First-principles data

The (0001) facet of Ag₂Al₃ (space group R-3m) (10.8 Å thick film) was studied in r2SCAN, where its DOS within ~0.2 eV of E_F equals 0.372 states/eV per atom.

Within Hartree-Fock, P(Ga)[0] (site 2 of 5) in InGa₅P₅As (space group Cm) (supercell size: 36 atoms) (remark: doubtful) is found to have a computed maximum gap around the Fermi energy of 4.158 eV.

Ta(Sn) in Sr₂SnO₄ (space group Cmce) (on 1 of 4 sublattice sites) was studied in HSE06 (remark: doubtful: it includes the strain energy of another functional's geometry), where its substitutional energy equals -2.6 eV.

The (10-10) facet of V₃Cr₃Ge₂ (space group R32) (3.8 Å thick film) was studied in HSE06, where its computed bandgap equals 0.0 eV.

Ag substituting for Ir (site 2 of 3) in W2Ir5Pt (space group Amm2) (1 in 20) was studied in r2SCAN, where its DOS within ~0.4 eV of E_F equals 0.658 states/eV per atom.

chalcopyrite CuGaTe₂ was studied in HSE06, where its computed maximum gap around the Fermi energy equals 1.318 eV and its computed energy of the lowest unoccupied state relative to the highest occupied state equals 1.318 eV. Experiment gives CuGaTe2 (I-42d) a band gap of 1.23 eV (chalcopyrite).

Within HSE06, YMn₂Ge₂ (space group I4/mmm) is found to have a DOS within ~0.4 eV of E_F of 0.254 states/eV per atom, a spin polarisation in the vicinity of the Fermi level of -26.22 % and a largest on-site spin moment of 4.079 μB. In the lab, it shows an ordered moment of 2.95 μB (for Mn).

Sc(Nb) in VNb₂TaO₈ (space group P2/m) (on 1 of 4 sublattice sites) was studied in TM, where its DOS within ~0.4 eV of E_F equals 0.307 states/eV per atom, its spin polarisation in the vicinity of the Fermi level equals 48.57 %, its net magnetic moment of the simulation cell (spin only) equals 5.937 μB and its largest on-site spin moment equals 2.021 μB.

Within PBEsol, V(N)[0] (site 2 of 2) in Ca₃CrN₃ (space group Cmcm) (supercell size: 28 atoms) is found to have a DOS within ~0.4 eV of E_F of 0.498 states/eV per atom, a spin polarisation in the vicinity of the Fermi level of 13.23 % and a net magnetic moment of the simulation cell (spin only) of 3.328 μB.

Within PBEsol, Na(Ca) in ordered Sr₀.₅Ca₀.₅Si₂ (space group P-3m1) (on 1 of 4 sublattice sites) is found to have a substitutional energy of 1.5 eV.

hcp Ag was studied in r2SCAN, where its DOS within ~0.2 eV of E_F equals 0.273 states/eV per atom and its Fermi velocity averaged over the Fermi surface equals 13.98 10⁵ m/s.

Within HSE06, the (100) facet of BaAg₂GaGe (space group P4/nmm) (4.5 Å thick film) is found to have a WF of 3.0 eV.

Within vdW-DF2, the (101) facet of Ag₃Cu₇ (space group P4/mmm) (5.6 Å thick film) (remark: doubtful: it includes the strain energy of another functional's geometry) is found to have an E_surf of 0.7 J m⁻².

Ti(V) (site 3 of 3) in HfV₃In₂C₂ (space group P3m1) (on 1 of 12 sublattice sites) was studied in PBEsol, where its DOS within ~0.4 eV of E_F equals 0.597 states/eV per atom.

C substituting for O (site 5 of 5) in Y2GeO5 (space group C2/c) (1 in 20) was studied in PBEsol, where its net magnetic moment of the simulation cell (spin only) equals 2 μB and its largest on-site spin moment equals 0.988 μB.

Within PET-OMat-S (machine-learned potential), Zr₄ZnInC₂ (space group P-6m2) is found to have a bulk modulus of 105 GPa.

The (11-20) facet of UPt (space group R-3m) (8.5 Å thick film) was studied in LDA, where its DOS within ~0.2 eV of E_F equals 2.517 states/eV per atom, its spin polarisation in the vicinity of the Fermi level equals 14.81 % and its largest on-site spin moment equals 1.341 μB.

A sheet of BSe (space group R-3m) (2 layers) was studied in r2SCAN+D3(BJ), where its conduction band minimum below the vacuum level equals 2.8 eV.

Within r2SCAN, B(Ga)[0] in Mo₂GaB (space group P6₃/mmc) (supercell size: 32 atoms) is found to have an average nearest-neighbor outward relaxation at the defect site of -0.146 angstrom and a largest host-atom relaxation distance of 0.153 angstrom.

Within MACE-MPA-0 (machine-learned potential), Nb₅Mn (space group P4/mmm) is found to have a lowest optical phonon frequency at Γ (imaginary shown as negative) of 68.16 cm^-1.

Within HSE12s, the (001) facet of Li₄SeO₅ (space group C2/c) (7.8 Å thick film) is found to have a computed bandgap of 5.3 eV.

Within HSE06, LuAlH₆ (space group Fm-3m) is found to have a V/N of 13 Å^3/atom.

V(As)[0] (next to 4 Ga) in ordered Ga₀.₈₇₅Al₀.₁₂₅As₀.₂₅Sb₀.₇₅ (space group Cm) (32-atom host supercell, chemical potentials taken from the elemental phases) was studied in r2SCAN+D4, where its ΔE_f equals 3.3 eV.

Within PET-OMat-S (machine-learned potential), Hf₂TaSi₂ (space group P4/mbm) is found to have a bulk modulus of 166 GPa.

Sb(Ge) (site 1 of 11) in SnGe₁₁ (space group Pm) (on 1 of 44 sublattice sites) was studied in r2SCAN+SOC (remark: doubtful), where its DOS within ~0.4 eV of E_F equals 0.105 states/eV per atom.

Within HSE06, V(Cu)[0] (next to 10 Cu and 2 Mo) in MoCu₅ (space group R-3c) (supercell size: 36 atoms) is found to have a DOS within ~0.4 eV of E_F of 0.530 states/eV per atom.

Within r2SCAN+rVV10, Nb(Ti) (3-fold site) in WTiC₂ (space group P31m) (on 1 of 9 sublattice sites) is found to have a DOS within ~0.4 eV of E_F of 0.416 states/eV per atom.

Within HSE06, a free-standing 2D crystal of Ta₂CrSe₆ (space group C2/m) (thickness of 2 layers) is found to have a WF of 4.9 eV.

V(Se)[0] (next to 2 Bi, 2 Se and 3 Sr) in SrAuBiSe₃ (space group P2₁/m) (24-atom host supercell, chemical potentials taken from the elemental phases) was studied in PBEsol, where its ΔE_f equals 1.9 eV.

Within HISS, the (100) facet of AlBP₂ (space group Pmn2₁) (12.1 Å thick film) is found to have a conduction band minimum below the vacuum level of 3.6 eV.

Au(Cr)[0] in AuInCr₄S₈ (space group F-43m) (28-atom host supercell, chemical potentials taken from the elemental phases) was studied in r2SCAN, where its ΔE_f equals 3.7 eV.

Within r2SCAN+SOC, the (110) surface of ScZrN2 (space group P4/mmm) (6.8 Å film) is found to have a WF of 2.1 eV.